Calculated properties

| Crystal | Space group | System | Method | Remark | Result |
|---|---|---|---|---|---|
| bare monoclinic HfO2(001) | - | surface Hf atom (bonded to 5 O, and to C of the adsorbate; 0.8 Å below the adsorbate-free surface's top heavy atom) beside intact adsorbed SiMe4, coverage 0.95 per nm² | r2SCAN ΔSCF on r2SCAN+rVV10 geometries | its lab check passed, but had no case like this; the surface is metastable, as it has a lower form; less sure for a transition metal in a compound | Hf 4f7/2 binding energy shift relative to the substrate peak 0.12 eV; initial-state contribution to the Hf 4f7/2 core-level shift relative to the substrate peak 0.04 eV; core-hole screening contribution to the Hf 4f7/2 BE shift relative to the substrate signal 0.08 eV |
| amorphous phase of In-Ga-Zn-O with 3:1:2 cation stoichiometry | - | O atom (bonded to 1 In and 3 Zn; 3.51 Å from the defect) at interstitial H (charge +1; as a hydroxyl; nearest metals Zn at 2.4 Å, In at 2.5 Å, Zn at 2.7 Å, In at 2.8 Å and Ga at 2.8 Å) | r²SCAN | such values missed their lab check; a learned potential made the glass | C_Q (e²qQ/h) of ¹⁷O 2.54 MHz; quadrupole asymmetry parameter η 0.88 |
| amorphous Ga-Zn oxide (Ga:Zn = 5:1) | - | Ga atom (neighbours O at 1.89, 1.91, 1.93 and 2.09 Å; H at 1.62 Å; nearest metal Ga at 3.08 Å; 1.62 Å from the defect) at interstitial H (charge -1; as H on metal; nearest metals Ga at 1.6 Å, Ga at 2.3 Å, Ga at 2.8 Å, Ga at 2.9 Å and Zn at 3.0 Å) | HSE06 ΔSCF on r2SCAN geometries | not checked against measurements; a learned potential made the glass; usually not the lowest form at this charge; without the cell's charged background, about 0.2 eV higher per unit of positive charge | Ga 2p core-level shift (CLS) from the mean Ga binding energy in the pristine film -0.43 eV |
| anatase TiO2 | I41/amd | Al on Ti's site next to interstitial H, charge +1, spin 1/2, about Cs symmetry, nucleus: Al with 6 O at 1.84 to 1.98 Å, part of the defect, 1.92 Å from the atom with the most spin | HSE | a lower, rearranged state exists; the isotropic part lacks core polarization | principal ²⁷Al hyperfine coupling of smallest magnitude -17.6 MHz; intermediate-magnitude principal component of A(²⁷Al) -21.0 MHz; principal ²⁷Al hyperfine coupling of largest magnitude -21.1 MHz |
| layered hexagonal (held flat) AlN with Ca on 8.33% of the cation sites and Hf on 8.33% of the cation sites | - | clamped to the wurtzite phase's (0001) plane at -2% biaxial strain, one quasi-random Al40Ca4Hf4N48 cell | HSE06 on r2SCAN+rVV10 geometries | not checked against measurements | total energy difference with respect to the wurtzite-phase film 509.2 meV per formula unit |
| hexagonal La2O3 | P-3m1 | N on O's site next to N on O's site, charge -1, spin 1/2, on the O site with 6 La at a mean 2.73 Å and the O site with 4 La at a mean 2.39 Å, about Cs symmetry, nucleus: La with 6 O at 2.37 to 2.86 Å and 1 N at 2.39 Å, 5.08 Å from the atom with the most spin | HSE | this charge is never the stable one; the isotropic part lacks core polarization | smallest-magnitude principal value of the HFC tensor A(¹³⁹La) 19.9 MHz; middle eigenvalue of the ¹³⁹La hyperfine interaction tensor (ordered by absolute value) 20.1 MHz; principal ¹³⁹La hyperfine coupling of largest magnitude 25.0 MHz |
| the second intermediate in the aqueous cleavage of the Si-O bond of Si(OSi(OH)3)F2-OSi(OH)3 (a cluster model of SiO2) by HF2⁻ | - | 3 further explicit waters, etchant at 1 mol/L, associative path; at this point: adduct | B3LYP-D4/C-PCM | - | Si–O(leaving group) distance 1.817 Å |
| HfN | Fm-3m | randomly placed Ru atoms on Hf sites, 2.9 per 100 lattice sites, or 6% of the Hf sites | r2SCAN on PBEsol geometries | many defects may have changed form on relaxing | N(E_F) 0.28 states/(eV atom) |
| alpha-alumina | #167 | vacancy–hafnium complex (VAl–HfAl), charge +1, spin 3/2, about C1 symmetry, nucleus: O with 4 Al at 1.87 to 1.99 Å, 4.85 Å from the atom with the most spin | HSE | the ground state is unsure | atomic p spin population ρ_p (PAW sphere) 0.121 electrons |
| the reaction MoCl5* → MoCl4* + Cl* on Si-terminated Mo3Si(110) precovered with 14.8 H per nm² | - | 1.35 nm² cell | RPBE//rev-vdW-DF2 | the layer rearranges into a higher form than its reference, and a lower one may exist; a lower path, on which other bonds change too, may exist | activation barrier relative to the adsorbed reactant 0.30 eV; E_TS(covered) − E_TS(clean), both relative to the gas phase 0.69 eV |
| a-InGaZnO4 surface at a coverage of 6.9 OH/nm² | - | band of the antisymmetric C-H stretch of CH3 bonded to Si (4 modes per cell) at the reacting site before the step O-H* + O-SiMe2(NMe2)* → (O)2SiMe2* + HNMe2 (earlier: SiMe2(NMe2)2 binds at O-H and loses NMe2 as HNMe2), 1.2 nm² cell | GGA-PBEsol | such values missed their lab check in r2SCAN+rVV10; one small patch, and a learned potential made the glass | intensity-weighted band center in the harmonic approximation 3029 cm⁻¹ |
| MoI4* → MoI3* + I* on Mo(110) precovered with 10.7 NH/nm² | - | 1.12 nm² cell | harmonic transition-state theory on rev-vdW-DF2 | this method missed its lab check on clean surfaces' barriers; the layer rearranges into a higher form than its reference, and a lower one may exist; the barrier may be far too high, as the path may not begin at the reactant's lowest pose; may be too fast, as any rise to the separated fragments isn't counted | log10 of the rate constant of the forward reaction in s⁻¹ at 200 °C 7.8; log10 of the rate constant of the forward reaction in s⁻¹ at 300 °C 8.7; log10 of the rate constant of the forward reaction in s⁻¹ at 400 °C 9.4 |
| organosilicate glass (SiCOH) with one methyl group to three Si (modelled as Si30C10O55H30) | - | reaction Si-O + HBr → Si-Br + H-O of one molecule with one Si-O bond, at one 1.63 Å bond picked as typical, with the attacked Si bonded to 3 O and 1 C, and the leaving O to 2 Si at an angle of 144° to the bond | r2SCAN+rVV10 | the glass is a bond-switching model; the attacked bond doesn't fully break | computed product-state energy gap of the cell at the Gamma point 4.77 eV |
| reaction Rh(hfac)(CO)2* + H* → Rh(CO)2* + Hhfac* on Rh(100) | - | Hhfac: hexafluoroacetylacetone (enol), hfac: hexafluoroacetylacetonate | rev-vdW-DF2 | this method missed its lab check | ΔE‡ from the separately adsorbed reactants 1.52 eV |
| triclinic ordered GeSe0.75S0.25 | #2 | ruthenium interstitial defect (Ru(i)), an ordered alloy, in the growth that favours it most, with chemical potentials relative to the elements of -1.02 eV for Ru | r2SCAN+rVV10 with HSE06 band edges | a lower state may be missing; an unsure finite-size correction; not checked against measurements | charge-state +4 formation energy (E_F at the VB maximum) 1.76 eV |
| zircon-type ZrSiO4 | - | strontium substituting for zirconium (SrZr) | DD-RSH-CAM | a charge may not be stable | FWHM at 300 K of the luminescence from electron capture by a centre of charge -1 0.85 eV |
| α-cristobalite SiO2(101) with 4.9 OCH3 per nm² | - | surface O atom (bonded to Si, and to Ga of the adsorbate; 1.3 Å below the adsorbate-free surface's top heavy atom) beside reacted GaMe3 (split into C2H6Ga (on O) and C2H6 (with CH3 from the slab, with no bond to the surface)), coverage 0.61 per nm² | r2SCAN on r2SCAN+rVV10 geometries | other products may be lower | ground-state Bader charge of O -1.50 e; Bader charge on O in the core-hole state, including the charge of the hole -0.85 e |
| H diffusion along the coincidence interface of Mo(110) with β-Si3N4(0001) | - | matched at 15:2 surface cells, rotated by 19.5°, Si3N4 strained by 3.6% and 1.5% | GGA-PBEsol | the same calculation in r2SCAN missed its lab check; an idealized interface | excess energy of H on a substitutional site over the most favorable H configuration there 1.18 eV; energy difference between interstitial H and the most stable state of H there 0.00 eV |
| pristine (111) facet of Pt | - | ordered monolayer of the alcohol C10H5F17O (R-OH → RO* + ½ H2, R = 1H,1H,2H,2H-perfluorodecyl), 3 molecules per nm², 1 per cell | optB88-vdW on rev-vdW-DF2 geometries | not checked against measurements; noisy by about 0.05 eV | work function of the unfunctionalized surface 5.99 eV |
| clean, dimerized Si0.5Ge0.5(100) with p(2x2) dimer buckling | - | C atom (bonded to H and 2 C, and to Ge of the surface) of intact adsorbed RuCp2, coverage 0.82 per nm² | r2SCAN on r2SCAN+rVV10 geometries | one random arrangement of the alloy; partly dissociated, with a bond stretched by over 18% | ground-state Bader charge of C -0.24 e; Bader charge on C in the core-hole state, including the charge of the hole -1.09 e; Bader electrons gained by the adsorbate upon core-hole creation (overestimates the charge transfer) 0.55 |
| amorphous oxide of In and Ga in the atomic ratio 1:2 | - | O atom (bonded to 1 In and 2 Ga; 3.22 Å from the defect) at an O vacancy (charge +2; the missing O was bonded to 1 In and 2 Ga; nearest metals In at 2.1 Å, Ga at 2.2 Å, Ga at 2.4 Å, Ga at 3.0 Å and Ga at 3.7 Å) | HSE06 on r2SCAN geometries | such values missed their lab check; a learned potential made the glass; includes a lasting rearrangement of the glass | C_Q (e²qQ/h) of ¹⁷O 4.75 MHz |
| amorphous phase of In-Ga-Zn-O with 1:3:6 cation stoichiometry | - | O atom (bonded to 1 In, 1 Ga and 1 Zn; 3.14 Å from the defect) at an O vacancy with one H 2.4 Å away (charge -1; as H on metal; the missing O was bonded to 2 In, 1 Ga and 1 Zn; the metals nearest to the vacant site are In at 1.7 Å, Ga at 1.9 Å, Zn at 2.3 Å, In at 2.6 Å and Zn at 3.4 Å) | HSE06 on r2SCAN geometries | such values missed their lab check; a learned potential made the glass; it may ionize in a larger cell; metals trap two of the electrons, and in HSE06 such forms are almost never as stable as charge +1 | C_Q (e²qQ/h) of ¹⁷O 6.35 MHz |
| lone Zr adatom on stepped Ir(111) at the B step (triangular microfacet) | - | - | r2SCAN+rVV10 | the program warned about an electronic state | step attachment energy at the ascending step edge, relative to the terrace (negative if bound to the step) -0.965 eV |
| amorphous phase of In-Ga-Zn-O with 1:3:2 cation stoichiometry | - | Ga atom (bonded to 4 O; 3.79 Å from the defect) at an O vacancy holding one H (charge -1; as H on metal; the missing O was bonded to 2 Ga and 1 Zn; nearest metals Ga at 1.5 Å, Ga at 1.6 Å, Zn at 2.0 Å, Ga at 3.5 Å and Zn at 3.5 Å) | r²SCAN | not checked against measurements; a learned potential made the glass; metals trap two of the electrons, and in HSE06 such forms are almost never as stable as charge +1; without the cell's charged background, about 0.2 eV higher per unit of positive charge; with the core hole its sign may differ | Ga 1s BE shift (initial state only) vs. mean Ga BE of the defect-free film 0.04 eV; defect-induced initial-state shift in the Ga 1s binding energy of the same atom -0.03 eV |
| amorphous Ga-Zn oxide (Ga:Zn = 1:2) | - | O atom (neighbours Zn at 1.95 Å (which has 4 O), Zn at 1.98 Å (4 O), Zn at 2.01 Å (4 O), Zn at 2.02 Å (3 O); 3.26 Å from the defect) at an O vacancy (charge 0; the missing O was bonded to 4 Zn; nearest metals Zn at 1.5 Å, Zn at 1.6 Å, Zn at 1.9 Å, Zn at 2.2 Å and Zn at 3.1 Å), 1 eV broadening, energy scale calibrated to ZnO's measured peak | r2SCAN with half a core hole | such values missed their lab check; a learned potential made the glass | E_onset (O K-edge, σ = 0.25 Mb) 531.65 eV; absorption-weighted mean photon energy ⟨E⟩ at the O K edge from 528 to 548 eV 538.64 eV; position of the 1st of 2 absorption peaks at the O K edge 535.8 eV; O K-edge absorption peak energy (2nd of 2 peaks) 542.6 eV |
| tetragonal Ru2Al3 | #139 | magnesium diffusion via vacancies, on Ru's site, paired with a vacancy of Ru, rich limits set by the pure elements or spontaneous vacancies, ignoring other compounds | r²SCAN | this method missed its lab check; an upper bound; diffusion in real samples may be far faster | activation energy of diffusion with equilibrium vacancies, Ru-rich 5.48 eV; activation energy of diffusion with equilibrium vacancies, Al-rich 3.56 eV |
| bare Ru(0001) | - | band of the symmetric Ru-N stretch of N bonded to two C and two Ru (mixed with the motion of the slab's own bonds; one mode per cell) at the reacting site after the step SiMe3* → SiMe2* + Me* (earlier: SiMe3(NMe2) dissociates at its bond to NMe2), 1.0 nm² cell | rev-vdW-DF2 | the product may have lower forms | ⟨d⟩ of the stretching bonds 2.147 Å |
| amorphous In-Ga oxide (In:Ga = 1:5) | - | O atom (bonded to 1 In and 2 Ga; 3.82 Å from the defect) at interstitial H (charge -1; as H on metal; nearest metals Ga at 1.6 Å, In at 2.0 Å, In at 3.3 Å, Ga at 3.4 Å and Ga at 3.5 Å) | r²SCAN | not checked against measurements; a learned potential made the glass; usually not the lowest form at this charge; without the cell's charged background, about 0.2 eV higher per unit of positive charge; with the core hole its sign may differ | O 1s BE shift (initial state only) vs. mean O BE of the defect-free film -0.81 eV; defect-induced initial-state shift in the O 1s binding energy of the same atom 0.05 eV |
| gas-phase dissociation Pt(CO)3(py)⁺ → Pt(CO)2(py) + CO⁺ | - | py: pyridine | ωB97M-V//ωB97X-D3(BJ) | not checked against measurements | dissociation energy at 0 K 7.85 eV |
| the aqueous cleavage of the Si-N bond of SiF3-NHSi(NH2)3 (a cluster model of silicon nitride) by F⁻ | - | 3 further explicit waters, etchant at 1 mol/L, associative path | LC-ωPBE-D3(BJ)/SMD//B3LYP-D4 | this method missed its lab check; ωB97M-V's Si-N barriers are far below those from measured etch rates | effective activation Gibbs energy at 25 °C (maximum rise above the lowest preceding minimum, reactants included) 46.6 kJ/mol; log10 of the per-bond transition state theory rate in s⁻¹ at 25 °C in 1 M etchant 4.6 |
| hexagonal beryllium oxide (BeO) | #186 | wurtzite structure, in tension along [0001], other stresses relaxed | r²SCAN | not checked against measurements | nominal tensile strain at the stress maximum 10 % |
| cubic gallium phosphide | - | rhenium substituting for gallium (ReGa), net spin 0 μB at charge 0 and 1 μB at charge -1 | HISS | this method missed its lab check | (-/0) CTL above the VBM 2.04 eV; (-/0) CTL below the CBM 0.51 eV |